Calculated properties

ScGe2SbS5, nanosheet, uniaxial strain εxx = +1%, x ∥ shortest lattice vector by DFT-HSE06 => calculated band gap Eg 1.2 eV
Au5Cu3Sn8 (No. 12), biaxial ε∥ = -0.75%, (001) plane by DFT-PBE => calculated band gap Eg 0.0 eV
SrCaPb2O6 (P4/mmm), on the lattice of SrCaZr2O6 by DFT-r2SCAN => calculated band gap Eg 0.0 eV
TiSi2O6 (No. 5), biaxial ε∥ = +1%, (100) plane by DFT-PBEsol => calculated band gap Eg 4.2 eV
ordered Zr0.75Ti0.25O2 (No. 25) by revPBE => calculated band gap Eg 2.7 eV
In3AlP2As2 (No. 25), biaxial ε∥ = +3%, (001) plane by GW (G0W0@PBE) => calculated band gap Eg 0.7 eV
Hf2RuNi (No. 71) by DFT-PBEsol => calculated band gap Eg 0.0 eV
spinel zinc gallium oxide by DFT-r2SCAN => calculated band gap Eg 3.2 eV
half-Heusler MnPtSb by WC => calculated band gap Eg 0.0 eV
Ca3AsSb (No. 221) by r2SCANh => calculated band gap Eg 1.4 eV
CPb3 (No. 6), uniaxial strain ∥ [100]: -3.6% by DFT-PBEsol => calculated band gap Eg 0.0 eV
HfZrN2Br2, nanosheet, in-plane uniaxial ε = +6%, ⊥ shortest lattice translation by DFT-HSE06 => calculated band gap Eg 2.8 eV
YAlB2N4 (No. 156) by r2SCAN+rVV10 => calculated band gap Eg 1.2 eV
Mg4Te3Se (P-43m) by LDA+U => calculated band gap Eg 2.0 eV
ordered Hf0.75Zr0.25O2 (No. 115), biaxial ε∥ = -2%, (100) plane by HSE06@PBE => calculated band gap Eg 6.3 eV
cadmium hafnate (No. 155) by HSE06@PBE => calculated band gap Eg 3.8 eV